Computed values

PBEsol+DMFT gives Ba<sub>2</sub>LaRuS<sub>5</sub>O in #107 (remark: not the ground state) a theoretical E<sub>g</sub> of 0.0 eV.